Computed values

HCOOH(ads) → CHOH(ads) + O(ads) on Ru(0001) at an O precoverage of 5.9 nm⁻², A = 1.02 nm²; RPBE//rev-vdW-DF2 (remark: the barrier may be too high, as the path starts above the reactants' lowest state); activation barrier from the adsorbed reactant: 1.50 eV; reverse activation barrier from the separately adsorbed products: 0.80 eV; energy of the transition state less that on the clean surface, both relative to the gas: 0.53 eV
Mo(CH2CHCHCH2)2* → Mo(CH2CHCHCH2)(CH2CHCCH2)* + H* on Mo(110); optB88-vdW//rev-vdW-DF2 (remark: the same calculation in rev-vdW-DF2 missed its lab check); activation barrier from the adsorbed reactant: 0.63 eV
splitting of Al(CH3)* into Al* and CH3* on the Al-terminated (100) facet of NiAl; rev-vdW-DF2 (remark: this method missed its lab check; only an estimate, as no saddle converged); activation barrier from the adsorbed reactant: 0.78 eV
Rh(CH2CHCH2)* → Rh(CH2CHCH)* + H* on Rh(100); RPBE//rev-vdW-DF2; activation barrier from the adsorbed reactant: 0.38 eV
reaction IrCp(CO)2* → Ir(CO)2* + (Cp)* on Ir(111) precovered with 5.0 O per nm², A = 1.61 nm²; rev-vdW-DF2 (remark: this method missed its lab check on clean surfaces' barriers; an adsorbate's ring lies on the surface, and has nearly left its metal; DFT didn't follow the whole path); activation barrier from the adsorbed reactant: 0.41 eV
the reaction Zr(MeCp)2* → Zr(MeCp)* + (MeCp)* on Al-terminated D023-ZrAl3(110); RPBE//rev-vdW-DF2; activation barrier from the adsorbed reactant: 0.60 eV
reaction Ru(acac)2(CO)2* → Ru(acac)(CO)2* + acac* on Al/Ru-terminated RuAl(110), acac: acetylacetonate; rev-vdW-DF2 (remark: this method missed its lab check; DFT didn't follow the whole path); activation barrier from the adsorbed reactant: 0.67 eV; energy of the transition state relative to the gas-phase reactant: -2.43 eV
reaction SiCH2CHCH2* → CH2CHCH2* + Si* on Ni/Si-terminated NiSi(010) (axes b < a < c); RPBE//rev-vdW-DF2 (remark: the barrier may be too low, as DFT didn't follow the whole path); activation barrier from the adsorbed reactant: 0.41 eV